| Crystal | Space group | Case | Method | Remark | Result |
|---|---|---|---|---|---|
| VHfTaO6 | P42nm | - | WC | - | density of electronic states g(E) within roughly 0.4 eV on either side of the Fermi level 0.372 states/eV per atom; spin polarisation near the Fermi level 99.99 %; largest single-site spin moment (m_max) 1.764 μ_B |
| SnMo2ZrSe8 | P2/m | at 1 GPa | r2SCAN+rVV10 | - | density of electronic states g(E) within roughly 0.4 eV on either side of the Fermi level 0.391 states/eV per atom |
| Rh6NdGe4 | P-6m2 | at 16 GPa | LDA (VWN) | - | density of electronic states g(E) within roughly 0.4 eV on either side of the Fermi level 1.891 states/eV per atom |
| W4BC | P2/c | +1.5% biaxial strain in the (100) plane | PBEsol | - | density of electronic states g(E) within roughly 0.4 eV on either side of the Fermi level 0.437 states/eV per atom; E_strained − E_unstrained 8.710 meV atom⁻¹; mean in-plane stress σ_∥ (positive = tensile) 7.421 GPa |
| Al2B5N4As3 | Imm2 | - | rev-vdW-DF2 | - | density of electronic states g(E) within roughly 0.4 eV on either side of the Fermi level 0.138 states/eV per atom |
| In4B2P5Sb | P3m1 | on the lattice of Ga4B2P5Sb | PBEsol | doubtful | density of electronic states g(E) within roughly 0.4 eV on either side of the Fermi level 0.164 states/eV per atom |
| SnNb3O8 | P2 | - | r2SCAN | - | density of electronic states g(E) within roughly 0.4 eV on either side of the Fermi level 0.395 states/eV per atom |
| Al6PtCu3Ru2 | P4/mmm | - | PBEsol | - | density of electronic states g(E) within roughly 0.4 eV on either side of the Fermi level 0.284 states/eV per atom; Hill shear modulus 71.39 GPa; polycrystalline Young's modulus (Hill) 187.5 GPa; elastic stiffness constant C11 230.4 GPa; elastic stiffness constant C12 129.2 GPa; elastic stiffness constant C13 144.5 GPa |
| MnNi5Ga6 | Immm | +2% biaxial strain in the (001) plane | r2SCAN | not the ground state; doubtful: it relaxed to a cell whose proportions differ from the given one's by over 8% | density of electronic states g(E) within roughly 0.4 eV on either side of the Fermi level 0.459 states/eV per atom; spin polarisation near the Fermi level -10.40 %; largest single-site spin moment (m_max) 3.501 μ_B; E_strained − E_unstrained 6.131 meV atom⁻¹; mean in-plane stress σ_∥ (positive = tensile) 3.685 GPa |
| MnIrPt6 | I4/mmm | - | PBEsol | - | density of electronic states g(E) within roughly 0.4 eV on either side of the Fermi level 1.053 states/eV per atom; largest single-site spin moment (m_max) 3.935 μ_B |
| Ga6InSb5As2 | R3m | - | r2SCAN | - | density of electronic states g(E) within roughly 0.4 eV on either side of the Fermi level 0.043 states/eV per atom |
| Au2ScO4 | I4_1/a | - | r2SCAN-L | - | density of electronic states g(E) within roughly 0.4 eV on either side of the Fermi level 0.531 states/eV per atom |
| MoSn3Se2Te6 | P3m1 | - | HSE06 | - | density of electronic states g(E) within roughly 0.4 eV on either side of the Fermi level 0.355 states/eV per atom |
| ZnCu2Mn | P4/mmm | -1.5% biaxial strain in the (001) plane | BEEF-vdW | - | density of electronic states g(E) within roughly 0.4 eV on either side of the Fermi level 0.652 states/eV per atom; largest single-site spin moment (m_max) 3.104 μ_B |
| Ag4Pd3Mn | Immm | spins ferromagnetic | r2SCAN | - | density of electronic states g(E) within roughly 0.4 eV on either side of the Fermi level 0.293 states/eV per atom; spin polarisation near the Fermi level -12.65 %; largest single-site spin moment (m_max) 4.248 μ_B |
| Cd6HgS3Se4 | R3m | - | SOGGA | doubtful | density of electronic states g(E) within roughly 0.4 eV on either side of the Fermi level 0.323 states/eV per atom |